First-principles data

r2SCAN run on CoGa₅Tb [P4/mmm] finished: ρλ product along the least favorable axis = 28.2 ×10⁻¹⁶ Ω m²
r2SCAN run on V6Au2CN [P4/mmm] finished: ρλ product along the least favorable axis = 39.0 ×10⁻¹⁶ Ω m²
r2SCAN run on Ni₁₄TaZn [P4/mmm] finished: ρλ product along the least favorable axis = 17.1 ×10⁻¹⁶ Ω m², current spin polarization = 42 %
r2SCAN run on DyRh₃Si₂ [P6/mmm] finished: ρλ product along the least favorable axis = 40.0 ×10⁻¹⁶ Ω m²
r2SCAN+rVV10 run on SSb₂Y₃ [Immm] finished: ρλ product along the least favorable axis = 27.4 ×10⁻¹⁶ Ω m²
r2SCAN run on NiPd5Ga2 [Pbam] finished: ρλ product along the least favorable axis = 19.3 ×10⁻¹⁶ Ω m², current spin polarization = 38 %
r2SCAN run on Mg3Sn2 [R-3c] finished: ρλ product along the least favorable axis = 83.0 ×10⁻¹⁶ Ω m²
r2SCAN run on CaNi₉Si₃ [C2/m] finished: ρλ product along the least favorable axis = 18.0 ×10⁻¹⁶ Ω m²
r2SCAN run on FePd₆V [P4/mmm] finished: ρλ product along the least favorable axis = 36.6 ×10⁻¹⁶ Ω m², current spin polarization = 24 %
r2SCAN+rVV10 run on IrPdTe₆ [R-3] finished: ρλ product along the least favorable axis = 25.4 ×10⁻¹⁶ Ω m²
r2SCAN+rVV10 run on Ag₂Cl₉Rb₃Sn [P-3m1] finished: ρλ product along the least favorable axis = 725 ×10⁻¹⁶ Ω m²
r2SCAN+U run on Cu₂F₆Rh [Pnnm] finished: ρλ product along the least favorable axis = 278 ×10⁻¹⁶ Ω m², current spin polarization = -100 %
r2SCAN run on Am₄N₅Y [I4/m] finished: ρλ product along the least favorable axis = 29.1 ×10⁻¹⁶ Ω m², current spin polarization = 100 %
r2SCAN run on GaLaNiRhSb [P4/nmm] finished: ρλ product along the least favorable axis = 34.4 ×10⁻¹⁶ Ω m²
r2SCAN run on Ir₂RuW [Cmcm] finished: ρλ product along the least favorable axis = 14.6 ×10⁻¹⁶ Ω m²
r2SCAN run on ordered Fe₇Ga₀.₅Al₀.₅ [Cmmm] finished: ρλ product along the least favorable axis = 13.2 ×10⁻¹⁶ Ω m², current spin polarization = 65 %
r2SCAN run on FeRhSb₂Ti₂ [R3m] finished: ρλ product along the least favorable axis = 777 ×10⁻¹⁶ Ω m²
r2SCAN run on Au₈CaLa₂ [C2/m] finished: ρλ product along the least favorable axis = 36.8 ×10⁻¹⁶ Ω m²
r2SCAN run on Zr4Ga3Ge [Pmm2] finished: ρλ product along the least favorable axis = 31.4 ×10⁻¹⁶ Ω m²
r2SCAN run on IrSc₃Te₂Zr₃ [P-62m] finished: ρλ product along the least favorable axis = 50.8 ×10⁻¹⁶ Ω m², current spin polarization = 10 %
r2SCAN run on AlNiPtZn [P4mm] finished: ρλ product along the least favorable axis = 12.0 ×10⁻¹⁶ Ω m²
r2SCAN run on ordered Sr₀.₇₅Ca₀.₂₅Mg [P4/mmm] finished: ρλ product along the least favorable axis = 15.5 ×10⁻¹⁶ Ω m²
r2SCAN run on Fe₆GeZn [P-6m2] finished: ρλ product along the least favorable axis = 16.0 ×10⁻¹⁶ Ω m², current spin polarization = 71 %
r2SCAN run on B₄HfTa₂ [Immm] finished: ρλ product along the least favorable axis = 27.1 ×10⁻¹⁶ Ω m²
r2SCAN run on Au₄Na₄Rb₃ [Immm] finished: ρλ product along the least favorable axis = 66.6 ×10⁻¹⁶ Ω m²
r2SCAN run on Cu₂Mg₃Y [P6₃/mmc] finished: ρλ product along the least favorable axis = 13.6 ×10⁻¹⁶ Ω m²
r2SCAN run on LaIrP [I41md] finished: ρλ product along the least favorable axis = 26.0 ×10⁻¹⁶ Ω m²
r2SCAN+rVV10 run on LaYSbTe [R3m] finished: ρλ product along the least favorable axis = 22.1 ×10⁻¹⁶ Ω m²
r2SCAN+rVV10 run on GeLa₂P [Cmcm] finished: ρλ product along the least favorable axis = 61.6 ×10⁻¹⁶ Ω m²
r2SCAN run on CuZn2GeSe4 [I-42m] finished: ρλ product along the least favorable axis = 108 ×10⁻¹⁶ Ω m²
r2SCAN run on CuNi₃Y₃ [Cmcm] finished: ρλ product along the least favorable axis = 44.0 ×10⁻¹⁶ Ω m²
r2SCAN run on Fe₃Ge₂Sr [P6₃/mmc] finished: ρλ product along the least favorable axis = 78.4 ×10⁻¹⁶ Ω m²